Task: estimate the HSE06 result for a (001)-oriented surface of KBaFeO3 (Cmce, no. 64) (top layer O, then Ba, from the bulk band edges).
Answer: EA 0.61 eV

Task: estimate the HSE06 result for a (211)-oriented surface of CaFe3Ti4O12 (Im-3, no. 204) (top layer O, then O and Fe2Ti2O2, from the bulk band edges).
Answer: EA 3.09 eV